DFT results

transition-state theory on HSE06-D3(BJ)//r2SCAN+rVV10 predicts that the reaction SiH3CH3(g) → SiH2CH3* + H* (dissociative adsorption) at two bonded surface atoms (bare Ge and bare Ge) on otherwise H-terminated Si(110) (surface supercell of 1.25 nm²) (remark: r2SCAN+rVV10 missed its lab check on barriers) has a log₁₀ of the rate of crossing the barrier from the gas, per free site, in s⁻¹, at p = 1 Torr and T = 400 °C of -0.1, a log₁₀ of the rate of crossing the barrier from the gas, per free site, in s⁻¹, at p = 1 Torr and T = 600 °C of 0.4, a log₁₀ of the rate of crossing the barrier from the gas, per free site, in s⁻¹, at p = 1 Torr and T = 800 °C of 0.7, a log₁₀ of the rate of crossing the barrier from the gas, per free site, in s⁻¹, at p = 1 Torr and T = 1000 °C of 1.0, a common logarithm of the rate constant in s⁻¹ for the adsorbed reactant to cross the barrier at 400 °C of 6.6 and a common logarithm of the rate constant in s⁻¹ for the adsorbed reactant to cross the barrier at 600 °C of 7.8.